{"formula": "orthorhombic RuWNiCuAl4", "sg": "Fmm2", "xc": "HISS+SOC", "remark": "doubtful: it includes the strain energy of another functional's geometry", "energy of mixing ΔE_mix (reference states: Ru2NiCuAl4 and W2NiCuAl4, both in space group Pmmm) [meV/atom]": 43.30}
{"formula": "NaTeAsO5", "sg": "P-1", "xc": "PBEsol+D3(BJ)", "effective mass of electrons [m_0]": 1.12}
{"formula": "trigonal KCaSbI6", "sg": "P312", "xc": "MACE-MPA-0+D3(BJ) (machine-learned potential)", "C44 [GPa]": 5.60, "VRH Poisson's ratio": 0.337, "polycrystalline longitudinal elastic wave velocity vl [km/s]": 2.234, "isotropic aggregate VS [km/s]": 1.107, "θD from elastic constants [K]": 104.7}
{"formula": "cubic Ni8N(111)", "sg": "Fm-3m", "case": "16.4 Å film", "xc": "DFT-HSE06", "remark": "doubtful: the cells may be in different spin or electronic states, so their differences needn't come from the stated change", "D(E) averaged from about 0.2 eV below to about 0.2 eV above EF [states/eV per atom]": 0.176, "spin polarisation near the Fermi level [%]": -24.97}
{"formula": "monoclinic ordered ZnS0.75Te0.25", "sg": "Cm", "case": "neutral Te monovacancy (site 1 of 2), 32-atom cell, from the pure elements", "xc": "DFT-HSE06", "formation enthalpy [eV]": 2.84}
{"formula": "rhombohedral In5NAs3Sb(11-20)", "sg": "R3m", "case": "4.2 Å film", "xc": "DFT-PBEsol", "IP [eV]": 5.25}
{"formula": "monoclinic Ir8Ni3(100)", "sg": "C2/m", "case": "8.1 Å film", "xc": "MACE-MPA-0 (machine-learned potential)", "surface energy σ [J m-2]": 2.88}
{"formula": "tetragonal VFe4Al3", "sg": "P4/mmm", "xc": "MS-B86bl", "remark": "doubtful: the average over energy may be far from the value at the Fermi level itself, and can even change the other way", "spin polarisation near the Fermi level [%]": -55.31}
{"formula": "tetragonal Tl3CoCl5", "sg": "I4/mcm", "case": "neutral Tl monovacancy (10-fold site), 36-atom cell", "xc": "DFT-r2SCAN", "average outward relaxation of the first-neighbor shell around the defect [Å]": 0.119, "largest displacement of a host atom [Å]": 0.313}
{"formula": "orthorhombic ordered Mg0.5Zn0.5O(100)", "sg": "Pna21", "case": "8.5 Å film", "xc": "DFT-HSE06", "IP [eV]": 6.59}
{"formula": "tetragonal TaPO5", "sg": "P4/nmm", "case": "neutral P monovacancy, 28-atom cell", "xc": "DFT-PBEsol", "remark": "doubtful: differences from other cells or methods may come from unequal k-meshes, smearings or other settings", "highest spin magnetic moment among all atomic sites [μ_B]": 1.006}
{"formula": "PdAu3Ag5Sn3", "sg": "P3m1", "case": "In substituting for Pd, 1 in 4", "xc": "DFT-r2SCAN", "D(E) averaged from about 0.4 eV below to about 0.4 eV above EF [states/eV per atom]": 0.324}